## zinc-blende BN, V_B-Mg_B
HSE06 results
remark: Mg_B–v_B(0) can rearrange into a lower defect; Mg_B–v_B can rearrange into a lower defect
acceptor ionization energy (0/−1): 1.79 eV
charge-state transition level (0/−1) under the CBM: 4.00 eV

## La₂GaN₃ (space group C2/c), electron trapped by its own lattice distortion
r2SCAN results
remark: no self-trapped carrier was found
energy gain of the trapped state over the delocalized state: 0.00 eV

## NaCl-type RbH, point defect V_Rb
HSE06 results
charge-state transition level (+1/−1) referenced to the VBM: 2.06 eV
charge-state transition level (+1/−1) under the CBM: 1.85 eV

## La₄As₂O₃S₆ (space group Iba2)
r2SCAN results
nearest-neighbour As–S distance: 2.24 angstrom
nearest-neighbour La–O distance: 2.32 angstrom